DFT results

Compound & System & Theory & Remark & E$_{ads}$ of the reactant (negative if bound) [eV] & Product energy relative to the separated reactants [eV] \\
\hline
Si(100)-(2×1), with one H on each dimer atom & etch step (*Si)2(*SiH)Si(OH) + HF(g) → (*Si)(*SiH)SiF(OH) + *SiH (HF breaking the Si-Si back bond), 1.18 nm² cell & rev-vdW-DF2//r²SCAN+rVV10 & not checked against measurements & -0.51 & -0.68 \\
amorphous SiO$_{2}$ surface bearing 4.1 OH per square nanometer & etch step (*O)2SiF2 + CH3F(g) → (*O)SiF3 + *OCH3 (CH3F breaking the Si-O back bond; once the site has reacted with 1 HF), site: Si, initial bonds: F 1.57 Å, F 1.58 Å, O 1.60 Å, O 1.61 Å, bond broken: 1.61 Å, cell area: 1.45 nm² & HSE06-D3(BJ)//r²SCAN+rVV10 with a ωB97M-V cluster correction & not checked against measurements; one patch of a glass that a learned potential made; one site of one small amorphous model; the surface is metastable, as it has a lower form & -0.37 & -0.43 \\